Calculated properties

AlMe3 adsorbed on a free monolayer of WSe2, coverage 0.66 per nm², intact | RPBE-D3//r²SCAN+rVV10 (remark: not checked against measurements) | ΔE_ads relative to ½ Al2(CH3)6(g): -0.22 eV
H2/graphene (one molecule, free-standing sheet, one C6 ring missing, 6 rim C replaced by O) | rev-vdW-DF2 on r²SCAN+rVV10 geometries (remark: r2SCAN+rVV10 missed its lab check on the few such cases measured) | E_ads (physisorption, negative = bound): -0.066 eV
one molecule of NH3 on a pristine free-standing double layer of hexagonal SiO2 | rev-vdW-DF2 on r²SCAN+rVV10 geometries (remark: r2SCAN+rVV10 missed its lab check on the few such cases measured) | E_ads (physisorption, negative = bound): -0.131 eV | energy of the local minimum inside the opening referenced to the gas-phase species: -0.035 eV
AlCl3 adsorption on clean P4_2/mnm GeO2(110), non-dissociative adsorption, θ = 0.93 nm⁻² | r²SCAN+rVV10 (remark: not checked against measurements; depends on the slab's thickness) | adsorption energy per half Al2Cl6 molecule consumed, free Al2Cl6 as reference: -1.98 eV